First-principles data

Calculations on Sc3Ru2Al in P4/mmm with PET-OMAD-S (machine-learned potential) yield a single-crystal elastic constant C44 of 54.20 GPa, a Poisson's ratio (Hill) of 0.282, a polycrystalline longitudinal elastic wave velocity v_l of 5.661 km s⁻¹, a transverse acoustic velocity v_T in polycrystalline form of 3.119 km s⁻¹ and a Debye temperature Θ_D from the average sound velocity of 403.1 K.
Calculations on AlAs2Ga5Sb4 in P3m1, No. 156 with PET-OMAD-S (machine-learned potential) yield a single-crystal elastic constant C44 of 25.53 GPa, a Poisson's ratio (Hill) of 0.268, a hardness (Vickers, empirical estimate) of 4.317 GPa, a polycrystalline longitudinal elastic wave velocity v_l of 4.144 km s⁻¹, a transverse acoustic velocity v_T in polycrystalline form of 2.333 km s⁻¹ and a Debye temperature Θ_D from the average sound velocity of 258.6 K.
Calculations on TaRuPt4 in F-43m with DFT-r2SCAN yield a single-crystal elastic constant C44 of 132.8 GPa, a largest atomic spin magnetic moment of 1.752 Bohr magnetons, a Poisson's ratio (Hill) of 0.303, a polycrystalline longitudinal elastic wave velocity v_l of 4.740 km s⁻¹, a transverse acoustic velocity v_T in polycrystalline form of 2.518 km s⁻¹ and a Debye temperature Θ_D from the average sound velocity of 331.6 K.
With EAM (force field), we obtain for Mg2Zr3 in R-3m, No. 166 a single-crystal elastic constant C44 of 23.93 GPa, a Poisson's ratio (Hill) of 0.410, a polycrystalline longitudinal elastic wave velocity v_l of 5.601 km s⁻¹, a transverse acoustic velocity v_T in polycrystalline form of 2.185 km s⁻¹ and a Debye temperature Θ_D from the average sound velocity of 263.3 K.
Calculations on AsGa4P2Sb in P-4m2, No. 115 with GFN1-xTB (tight binding) yield a single-crystal elastic constant C44 of 36.48 GPa, a Poisson's ratio (Hill) of 0.299, a hardness (Vickers, empirical estimate) of 4.412 GPa, a polycrystalline longitudinal elastic wave velocity v_l of 4.714 km s⁻¹, a transverse acoustic velocity v_T in polycrystalline form of 2.524 km s⁻¹ and a Debye temperature Θ_D from the average sound velocity of 289.6 K.
With PET-OMat-S (machine-learned potential), we obtain for Al3Mg3PtSi2 in P-62m, No. 189 a single-crystal elastic constant C44 of 41.45 GPa, a Poisson's ratio (Hill) of 0.288, a polycrystalline longitudinal elastic wave velocity v_l of 5.661 km s⁻¹, a transverse acoustic velocity v_T in polycrystalline form of 3.089 km s⁻¹ and a Debye temperature Θ_D from the average sound velocity of 395.3 K.
Calculations on InIr2Ta in I4/mmm, No. 139 with PET-OMAD-S (machine-learned potential) yield a single-crystal elastic constant C44 of 107.6 GPa, a Poisson's ratio (Hill) of 0.316, a polycrystalline longitudinal elastic wave velocity v_l of 4.700 km s⁻¹, a transverse acoustic velocity v_T in polycrystalline form of 2.439 km s⁻¹ and a Debye temperature Θ_D from the average sound velocity of 322.7 K.
Calculations on GeSb2Se4 in R-3m, No. 166 with DFT (LDA) yield a single-crystal elastic constant C44 of 40.02 GPa and a Poisson's ratio (Hill) of 0.225.